monoclinic CuAl(10-1) on monoclinic TaAs2(100)
functional: r²SCAN+rVV10
work of separation: 2.30 J/m²
shortest distance across: 2.32 Å
contact potential: -0.64 eV